DFT results

At the HSE06 hybrid DFT level, quicklime (remark: or more) shows a least vertical distance from the electrons' band to the next, near its edge, in HSE06 of 3 eV.

At the HSE06 hybrid DFT level, rock salt strontia (Fm-3m) (remark: or more) shows a least vertical distance from the electrons' band to the next, near its edge, in HSE06 of 3 eV.

According to HSE06 hybrid DFT, calcite-type indium orthoborate (remark: or more) has a least vertical distance from the electrons' band to the next, near its edge, in HSE06 of 3 eV.

At the HSE06 hybrid DFT level, gallium orthoarsenate (I-4) (remark: or more) shows a least vertical distance from the electrons' band to the next, near its edge, in HSE06 of 3 eV.

According to HSE06 hybrid DFT, Na3TeF (Pm-3m) (carriers: electrons) has a least vertical distance from the electrons' band to the next, near its edge, in HSE06 of 1.7 eV and a least vertical distance from the electrons' band to the next, near its edge, in HSE06, up to 5 eV of 1.70 eV.

According to HSE06 hybrid DFT, ilmenite-type magnesium metastannate (remark: or more) has a least vertical distance from the electrons' band to the next, near its edge, in HSE06 of 3 eV.

At the HSE06 hybrid DFT level, CdSrO2 (R-3m) (remark: or more) shows a least vertical distance from the electrons' band to the next, near its edge, in HSE06 of 3 eV.

At the HSE06 hybrid DFT level, ordered Mg0.75Cd0.25O (Cmmm) (remark: or more) shows a least vertical distance from the electrons' band to the next, near its edge, in HSE06 of 3 eV.

At the HSE06 hybrid DFT level, spinel cadmium aluminate (remark: or more) shows a least vertical distance from the electrons' band to the next, near its edge, in HSE06 of 3 eV.

According to HSE06 hybrid DFT, ZnMg2O3 (P-3m1) (remark: or more) has a least vertical distance from the electrons' band to the next, near its edge, in HSE06 of 3 eV.

According to HSE06 hybrid DFT, alpha-gallium(III) oxide (remark: or more) has a least vertical distance from the electrons' band to the next, near its edge, in HSE06 of 3 eV.

At the HSE06 hybrid DFT level, GaPO4 (I-4) (remark: or more) shows a least vertical distance from the electrons' band to the next, near its edge, in HSE06 of 3 eV.

At the HSE06 hybrid DFT level, calcium tin oxide (R-3) (remark: or more) shows a least vertical distance from the electrons' band to the next, near its edge, in HSE06 of 3 eV.

According to HSE06 hybrid DFT, BeSi4O9 (C2) has a least vertical distance from the electrons' band to the next, near its edge, in HSE06 of 1.49 eV and a least vertical distance from the electrons' band to the next, near its edge, in HSE06, up to 5 eV of 1.49 eV.